Calculated properties

* FCC Ir symmetric tilt grain boundary (Σ29, tilt axis [112̄], plane (423)): r2SCAN largest cavity radius, center to nearest nucleus 2.22 Å
* freestanding (1̄11)-oriented monoclinic HfO₂ (P21/c) thin film with a thickness of 5 cation layers, 2×1 surface cell, no adsorbates: one-shot HSE06 on r2SCAN+rVV10 orbitals and geometries (remark: not checked against measurements; the k-mesh can miss a band edge) electron affinity E_vac − EC (bulk EC, avg. of both faces) 2.27 eV